First-principles data

compound  symmetry  theory  remark  direct optical absorption onset E_onset at 1 μm⁻¹ [eV]  theoretical absorption onset energy minus bandgap [eV]  direct optical absorption onset E_onset at 10 μm⁻¹ [eV]  direct absorption coefficient at 589 nm [per μm]  limiting efficiency of a 0.5-micrometre-thick solar cell based on the direct absorption spectrum [%]
TbAc2InO6  P2_1/c  r2SCAN shifted to the HSE06 gap  4f levels left out  5.49  0.42  6.17  0.00  0.0
C30H39N3O7  P1  r2SCAN+rVV10 shifted to the HSE06 gap  -  5.69  0.29  5.91  0.00  0.0
MgSnGe2O6  C2/c  r2SCAN shifted to the HSE06 gap  -  3.22  0.17  3.81  0.00  2.5
NaLi6TaO6  R-3m  r2SCAN shifted to the HSE06 gap  -  5.77  0.27  6.38  0.00  0.0
AuPa(PO4)2  C2/m  r2SCAN shifted to the HSE06 gap  -  3.13  0.11  3.61  0.00  2.7
Li2B4O7  I41cd  r2SCAN shifted to the HSE06 gap  -  8.02  0.26  8.91  0.00  0.0
Rb2TeBr4F2  C2/m  r2SCAN+rVV10 shifted to the HSE06 gap  -  3.23  0.30  3.24  0.00  2.4
Rb3Zn2MnF9  P-3m1  r2SCAN+U shifted to the HSE06 gap  -  6.15  1.35  7.94  0.00  0.0
LaSF  P6_3/mmc  r2SCAN shifted to the HSE06 gap  -  3.11  0.19  4.21  0.00  3.9
K2SrUCl8  P2/m  r2SCAN+U shifted to the HSE06 gap  -  3.98  0.80  5.16  0.00  0.3
C9H11NO4S  P2_1  r2SCAN+rVV10 shifted to the HSE06 gap  -  5.26  0.10  5.28  0.00  0.0
Zn3(AsO4)2·8H2O  C2/m  r2SCAN+rVV10 shifted to the HSE06 gap  -  6.10  0.68  6.86  0.00  0.0